Relaxed structures from a DFT study of O3 adsorbed on Rh(211) precovered with 1.7 (MeCp) per nm²

They can include metastable forms and reference structures, such as a clean host or a free molecule. Learned potentials proposed many of the starting structures, and made any amorphous part.

A slab (C18H21O3Rh120), relaxed in rev-vdW-DF2 with the first 60 atoms held:
162
Lattice="13.4753 0 0 -2.6951 13.2031 0 0 0 27.5" pbc="T T F"
Rh 6.738 0 6
Rh -0.27 1.32 6
Rh 6.199 2.641 6
Rh -0.808 3.961 6
Rh 5.66 5.281 6
Rh -1.347 6.601 6
Rh 5.121 7.922 6
Rh -1.887 9.242 6
Rh 4.582 10.562 6
Rh -2.426 11.883 6
Rh 2.156 0.44 6.778
Rh 8.624 1.76 6.778
Rh 1.617 3.081 6.778
Rh 8.085 4.401 6.778
Rh 1.078 5.721 6.778
Rh 7.546 7.042 6.778
Rh 0.539 8.362 6.778
Rh 7.007 9.682 6.778
Rh 0 11.002 6.778
Rh 6.468 12.323 6.778
Rh 11.05 0.88 7.556
Rh 4.043 2.2 7.556
Rh 10.511 3.521 7.556
Rh 3.504 4.841 7.556
Rh 9.972 6.161 7.556
Rh 2.965 7.482 7.556
Rh 9.433 8.802 7.556
Rh 2.426 10.122 7.556
Rh 8.894 11.443 7.556
Rh 1.887 12.763 7.556
Rh 0 0 8.334
Rh 6.468 1.32 8.334
Rh -0.539 2.641 8.334
Rh 5.929 3.961 8.334
Rh -1.078 5.281 8.334
Rh 5.39 6.601 8.334
Rh -1.617 7.922 8.334
Rh 4.851 9.242 8.334
Rh -2.156 10.562 8.334
Rh 4.312 11.883 8.334
Rh 8.894 0.44 9.112
Rh 1.887 1.76 9.112
Rh 8.355 3.081 9.112
Rh 1.347 4.401 9.112
Rh 7.816 5.721 9.112
Rh 0.808 7.042 9.112
Rh 7.277 8.362 9.112
Rh 0.27 9.682 9.112
Rh 6.738 11.002 9.112
Rh -0.269 12.323 9.112
Rh 4.312 0.88 9.89
Rh 10.78 2.2 9.89
Rh 3.773 3.521 9.89
Rh 10.241 4.841 9.89
Rh 3.234 6.161 9.89
Rh 9.702 7.482 9.89
Rh 2.695 8.802 9.89
Rh 9.163 10.122 9.89
Rh 2.156 11.443 9.89
Rh 8.624 12.763 9.89
Rh 13.189 1.316 10.653
Rh 6.178 2.641 10.663
Rh 12.65 3.964 10.662
Rh 5.643 5.28 10.661
Rh 12.117 6.601 10.663
Rh 5.11 7.915 10.661
Rh 11.575 9.236 10.668
Rh 4.562 10.557 10.66
Rh 11.036 11.878 10.654
Rh 4.023 13.199 10.659
Rh 2.134 0.419 11.416
Rh 8.6 1.768 11.389
Rh 1.588 3.076 11.399
Rh 8.055 4.408 11.421
Rh 1.061 5.741 11.423
Rh 7.531 7.025 11.417
Rh 0.527 8.352 11.428
Rh 6.985 9.665 11.397
Rh -0.023 10.999 11.427
Rh 6.448 12.317 11.383
Rh 11.043 0.891 12.177
Rh 4.046 2.19 12.192
Rh 10.507 3.547 12.199
Rh 3.501 4.856 12.193
Rh 9.969 6.161 12.193
Rh 2.966 7.485 12.187
Rh 9.441 8.782 12.202
Rh 2.425 10.128 12.212
Rh 8.895 11.431 12.176
Rh 1.884 12.758 12.188
Rh 6.47 1.31 13.028
Rh 12.917 2.642 13.028
Rh 5.922 3.965 13.04
Rh 12.392 5.286 13.024
Rh 5.391 6.612 13.036
Rh 11.856 7.911 13.028
Rh 4.848 9.251 13.029
Rh 11.31 10.563 13.033
Rh 4.313 11.887 13.036
Rh 10.767 13.2 13.027
Rh 8.877 0.426 13.686
Rh 1.848 1.775 13.674
Rh 8.338 3.045 13.676
Rh 1.322 4.366 13.669
Rh 7.251 8.39 13.683
Rh 0.242 9.674 13.673
Rh 6.718 11.012 13.692
Rh 7.762 5.709 13.83
Rh -0.341 12.328 13.84
Rh 0.758 7.018 13.902
Rh 10.732 2.155 14.41
Rh 3.717 3.506 14.398
Rh 2.694 8.784 14.439
Rh 9.099 10.144 14.412
Rh 8.563 12.753 14.411
Rh 4.24 0.895 14.458
Rh 10.168 4.804 14.489
Rh 3.195 6.112 14.476
Rh 9.636 7.485 14.475
Rh 2.075 11.438 14.466
C 7.901 5.74 15.994
C 0.749 6.248 15.991
C 0.692 7.678 16.035
C -0.238 12.419 16.017
H -0.112 5.589 16.104
H -0.226 8.247 16.192
C 3.117 0.528 16.265
H 7.827 2.892 16.253
C 8.954 4.743 16.317
H 6.863 5.532 16.282
C 2.128 5.841 16.325
C 8.497 7.065 16.274
C 2.041 8.194 16.349
H -2.014 11.194 16.272
C 0.836 11.419 16.25
H -2.329 12.942 16.278
C 2.914 7.026 16.547
C 4.506 0.324 16.56
H 2.54 1.402 16.574
C 10.172 5.457 16.588
C 9.888 6.892 16.578
H 7.897 7.927 16.567
H 0.584 10.406 16.561
C 2.07 12.088 16.556
C -1.612 12.168 16.595
H 2.359 4.869 16.766
H 9.473 2.726 16.931
C 8.599 3.393 16.867
H 4.866 7.871 16.922
H 5.17 1.049 17.033
H 2.179 9.079 16.981
H 2.94 11.64 17.038
H 11.035 5.026 17.1
H 10.522 7.628 17.073
H 4.732 6.133 17.3
C 4.197 7.093 17.319
H -1.561 12.175 17.7
H 8.182 3.523 17.884
H 3.987 7.338 18.375
O 7.361 5.216 19.614
O 7.363 4.901 20.883
O 6.662 3.873 21.231

A slab (C18H21Rh120), relaxed in rev-vdW-DF2 with the first 60 atoms held:
159
Lattice="13.4753 0 0 -2.6951 13.2031 0 0 0 25" pbc="T T F"
Rh 6.738 0 6
Rh -0.27 1.32 6
Rh 6.199 2.641 6
Rh -0.808 3.961 6
Rh 5.66 5.281 6
Rh -1.347 6.601 6
Rh 5.121 7.922 6
Rh -1.887 9.242 6
Rh 4.582 10.562 6
Rh -2.426 11.883 6
Rh 2.156 0.44 6.778
Rh 8.624 1.76 6.778
Rh 1.617 3.081 6.778
Rh 8.085 4.401 6.778
Rh 1.078 5.721 6.778
Rh 7.546 7.042 6.778
Rh 0.539 8.362 6.778
Rh 7.007 9.682 6.778
Rh 0 11.002 6.778
Rh 6.468 12.323 6.778
Rh 11.05 0.88 7.556
Rh 4.043 2.2 7.556
Rh 10.511 3.521 7.556
Rh 3.504 4.841 7.556
Rh 9.972 6.161 7.556
Rh 2.965 7.482 7.556
Rh 9.433 8.802 7.556
Rh 2.426 10.122 7.556
Rh 8.894 11.443 7.556
Rh 1.887 12.763 7.556
Rh 0 0 8.334
Rh 6.468 1.32 8.334
Rh -0.539 2.641 8.334
Rh 5.929 3.961 8.334
Rh -1.078 5.281 8.334
Rh 5.39 6.601 8.334
Rh -1.617 7.922 8.334
Rh 4.851 9.242 8.334
Rh -2.156 10.562 8.334
Rh 4.312 11.883 8.334
Rh 8.894 0.44 9.112
Rh 1.887 1.76 9.112
Rh 8.355 3.081 9.112
Rh 1.347 4.401 9.112
Rh 7.816 5.721 9.112
Rh 0.808 7.042 9.112
Rh 7.277 8.362 9.112
Rh 0.27 9.682 9.112
Rh 6.738 11.002 9.112
Rh -0.269 12.323 9.112
Rh 4.312 0.88 9.89
Rh 10.78 2.2 9.89
Rh 3.773 3.521 9.89
Rh 10.241 4.841 9.89
Rh 3.234 6.161 9.89
Rh 9.702 7.482 9.89
Rh 2.695 8.802 9.89
Rh 9.163 10.122 9.89
Rh 2.156 11.443 9.89
Rh 8.624 12.763 9.89
Rh 6.727 -0.001 10.662
Rh 13.195 1.313 10.662
Rh 6.185 2.636 10.669
Rh 12.647 3.956 10.661
Rh 5.646 5.277 10.655
Rh 12.109 6.597 10.659
Rh 5.104 7.916 10.655
Rh 11.568 9.243 10.664
Rh 4.565 10.566 10.662
Rh 11.034 11.881 10.662
Rh 2.14 0.423 11.417
Rh 8.613 1.749 11.426
Rh 1.594 3.064 11.397
Rh 8.062 4.396 11.423
Rh 1.056 5.715 11.383
Rh 7.523 7.022 11.413
Rh 0.514 8.369 11.389
Rh 6.978 9.678 11.398
Rh -0.03 11.01 11.421
Rh 6.451 12.342 11.421
Rh 11.053 0.883 12.187
Rh 4.049 2.181 12.199
Rh 10.51 3.526 12.212
Rh 3.503 4.83 12.176
Rh 9.971 6.155 12.187
Rh 2.957 7.492 12.175
Rh 9.437 8.791 12.193
Rh 2.42 10.149 12.199
Rh 8.892 11.458 12.193
Rh 1.884 12.762 12.191
Rh 0 0.01 13.039
Rh 6.466 1.31 13.025
Rh -0.542 2.649 13.029
Rh 5.919 3.961 13.038
Rh -1.079 5.285 13.04
Rh 5.375 6.599 13.034
Rh 11.858 7.911 13.029
Rh 4.83 9.244 13.028
Rh 11.312 10.566 13.043
Rh 4.306 11.887 13.023
Rh 1.861 1.79 13.682
Rh 8.326 3.069 13.668
Rh 1.327 4.411 13.693
Rh 0.791 7.029 13.687
Rh 7.236 8.378 13.672
Rh 0.252 9.646 13.675
Rh 6.71 10.967 13.668
Rh 7.744 5.728 13.818
Rh -0.322 12.311 13.835
Rh 8.84 0.414 13.901
Rh 10.776 2.181 14.438
Rh 3.707 3.546 14.411
Rh 3.172 6.151 14.412
Rh 2.645 8.755 14.409
Rh 9.106 10.105 14.397
Rh 4.249 0.89 14.469
Rh 10.159 4.834 14.467
Rh 9.626 7.488 14.459
Rh 2.088 11.405 14.489
Rh 8.583 12.713 14.476
C 8.77 1.069 16.032
C 7.856 5.83 15.975
C -0.158 12.353 15.997
C 6.131 12.842 15.986
H 5.27 12.181 16.093
H 7.852 1.639 16.185
C 8.892 4.812 16.244
C 3.124 0.482 16.271
C 10.12 1.585 16.347
H 6.812 5.651 16.255
C 8.503 7.13 16.269
H -0.191 9.502 16.267
C 0.909 11.365 16.316
H -1.194 12.137 16.287
C 7.51 12.433 16.319
C 10.993 0.415 16.538
H 8.631 3.794 16.53
C 4.52 0.321 16.568
H 2.519 1.343 16.555
C 10.129 5.469 16.556
C 9.892 6.918 16.581
H 7.933 8.011 16.571
C 2.122 12.092 16.58
H 7.739 11.457 16.755
H 12.937 1.271 16.923
C 0.567 10.017 16.883
H 5.155 1.068 17.047
H 10.257 2.469 16.98
H 11.848 7.719 16.975
H 1.449 9.362 16.956
H 10.989 5.012 17.051
H 10.533 8.913 17.108
H 2.995 11.669 17.082
H 10.129 12.727 17.247
C 12.28 0.477 17.307
C 10.806 7.865 17.298
H 0.142 10.137 17.899
H 12.077 0.689 18.373
H 10.765 7.687 18.389
